Calculations on ScInAl4N6 (space group Cm, monoclinic) with PBE yield a formation energy per atom of -1.2 eV atom⁻¹.
Calculations on Ta3NbC2 (space group P2/m, monoclinic) with PET-OMat-S (machine-learned potential) yield a formation energy per atom of -0.6 eV atom⁻¹.
Calculations on Bi6Te5Se (space group P3m1, trigonal) with r2SCAN+D3(BJ) (remark: doubtful: it includes the strain energy of another functional's geometry) yield a formation energy per atom of -0.2 eV atom⁻¹.
With MACE-MPA-0 (machine-learned potential), we obtain for MgCdZn2O4 (space group R3m, rhombohedral) a formation energy per atom of -1.7 eV atom⁻¹.
Calculations on HfTiZr2O8 (space group C222) with LDA (remark: doubtful: it includes the strain energy of another functional's geometry) yield a formation energy per atom of -3.7 eV atom⁻¹.
Calculations on Cs2MnHgF6 (space group Fm-3m, cubic) with PBEsol yield a formation energy per atom of -2.4 eV atom⁻¹.
With LDA, we obtain for NbMo2 (space group P-3m1, trigonal) (remark: doubtful: it includes the strain energy of another functional's geometry) a formation energy per atom of -0.1 eV atom⁻¹.
Calculations on In2GaAsP2 (space group P4mm, tetragonal) with PBE+D4 (remark: doubtful: it includes the strain energy of another functional's geometry) yield a formation energy per atom of 0.0 eV atom⁻¹.
Calculations on TiGe2O6 (space group C222) with PBE yield a formation energy per atom of -2.1 eV atom⁻¹.
Calculations on wurtzite GaN (space group P63mc) with PET-OMAD-S+D3(BJ) (machine-learned potential) yield a formation energy per atom of -0.7 eV atom⁻¹. In experiments on it, the formation enthalpy is -37.7 kcal/mol (standard heat of formation extracted from N2 equilibrium pressure curve, equilibrium N2 pressure).
Calculations on Ba3Sr2Al9 (space group R3m, rhombohedral) with PET-MAD-S 1.6 (machine-learned potential) yield a formation energy per atom of -0.3 eV atom⁻¹.
With PET-OMAD-S+D3(BJ) (machine-learned potential), we obtain for InGaSe2 (space group R3m) a formation energy per atom of -0.4 eV atom⁻¹.
With PBE, we obtain for a two-dimensional (2D) nanosheet of ZrSnN2Cl2 a formation energy per atom of -1.0 eV atom⁻¹.
With r2SCAN+rVV10, we obtain for HfTiSe2Te2 (space group P2/m, monoclinic) (remark: doubtful: it includes the strain energy of another functional's geometry) a formation energy per atom of -1.1 eV atom⁻¹.
Calculations on a two-dimensional (2D) nanosheet of BiSbSe3 (space group R3m, rhombohedral) (1 layer thick) with rev-vdW-DF2 yield a formation energy per atom of -0.2 eV atom⁻¹.
With r2SCAN, we obtain for a two-dimensional (2D) nanosheet of HfSeTe (space group P3m1, trigonal) (1 layer thick) (remark: doubtful: it includes the strain energy of another functional's geometry) a formation energy per atom of -1.2 eV atom⁻¹.